Calculated properties

Within r2SCAN+rVV10 with HSE06 band edges, GaAs(110) [F4̄3m] on ScAl₃N₄(010) [Cm] [wurtzite (11-20)] is found to have a valence band offset E_v(GaAs) − E_v(ScAl₃N₄) of 2.05 eV and a conduction band offset E_c(GaAs) − E_c(ScAl₃N₄) of -1.68 eV.
Within r2SCAN+rVV10, I4/mmm MoSi2(101) on I-43d Bi4Si3O12(110), fit 2 is found to have a shortest film–substrate distance of 1.67 angstrom and an interfacial dipole energy of 0.688 eV.
Within r2SCAN+rVV10, CsH(111) [Fm3̄m]/MoSe₂(0001) [P6₃/mmc] is found to have a W_sep of 0.224 J m-2, a shortest film–substrate distance of 3.73 angstrom and an interfacial dipole energy of -2.25 eV.
a chalcopyrite BeSnAs₂(102) slab (space group No. 122) was studied in r2SCAN+rVV10, where its specific surface energy equals 1.01 J m-2.
TaN(100) [Fm3̄m]/RbAlF₄(100) [P4/mbm], coincidence cell 2 was studied in r2SCAN+rVV10, where its shortest film–substrate distance equals 2.18 angstrom and its interfacial dipole energy equals 1.27 eV.
Within r2SCAN+rVV10 with HSE06 band edges, a film of ScSb(100) [Fm3̄m] on CuFeO₂(011̄2) [R3̄m] (remark: this method failed a lab check: a barrier's change between two metals on one substrate) is found to have a φ_Bn of 0.716 eV and a φ_Bp of 0.999 eV.
wurtzite ZnO (space group P63mc) was studied in HSE06 with spin-orbit coupling where it matters, at 300 K, where its HSE06 hole DOS mass equals 2.36 mₑ.
Within r2SCAN+rVV10, the ML ZrNCl/Ti₃C₂Cl₂ interface is found to have an ideal work of separation (unrelaxed) of 0.234 J m-2, an interlayer distance of 3.27 angstrom, a contact work function of 4.54 eV and a shift of the vacuum level caused by the 2D overlayer of 0.254 eV.
a SrHf₀.₇₅Ti₀.₂₅O₃/Ba₀.₅Sr₀.₅ZrO₃ heterostructure on SrHf₀.₇₅Ti₀.₂₅O₃(001) was studied in a dielectric-dependent hybrid + spin-orbit coupling (remark: this method failed a lab check: barrier for electrons), where its conduction band offset E_c(Ba₀.₅Sr₀.₅ZrO₃) − E_c(SrHf₀.₇₅Ti₀.₂₅O₃) equals 0.577 eV.
Within r2SCAN+rVV10, Rh(100) [Fm3̄m]/LaZn(100) [Pm3̄m], coincidence cell 3 is found to have a W_sep of 4.77 J m-2, a shortest film–substrate distance of 2.50 angstrom and a contact potential difference V_CPD of 1.02 eV.
Within r2SCAN+rVV10, P-3m1 MgCl2(0001) on R-3c AlF3(0001) is found to have a W_sep of 0.124 J m-2, a shortest film–substrate distance of 2.99 angstrom and an interfacial dipole energy of -0.0218 eV.
TiRe(100) [Pm3̄m]/W(100) [Pm3̄n] was studied in r2SCAN+rVV10, where its W_sep equals 6.42 J m-2, its shortest film–substrate distance equals 2.52 angstrom and its contact potential difference V_CPD equals -0.454 eV.